Computed values

With AM05, we obtain for TaNbCN [No. 166] (remark: doubtful: it includes the strain energy of another functional's geometry) an E<sub>form</sub> of -1.00 eV per atom.